{"formula": "Mo(110) (clean surface)", "case": "surface Mo atom (bonded to 10 Mo, and to Al of the adsorbate; level with the adsorbate-free surface's top heavy atom; one of 2 alike) beside reacted AlMeCl2 (split into CH3Al (on Mo) and 2 × Cl (on Mo)), areal coverage of 0.89 per square nanometer", "xc": "PBEsol ΔSCF on r2SCAN+rVV10 geometries", "remark": "its lab check passed, but had no case like this; other products may be lower", "binding energy of the Mo 3d5/2 photoemission line (zero at the Fermi level, calibrated using one measured line) [eV]": 227.55, "EB(Mo 3d5/2) − EB(substrate Mo 3d5/2) [eV]": -0.35}